First-principles data

- Cu2HgO4 (space group C2/m), gap: HSE06, wavelength: 207, period: 83, width: 25, height: 125: r2SCAN with the gap of HSE06, with independent particles real part of the film's complex refractive index at 207 nm 1.93, k_film(207 nm) 1.17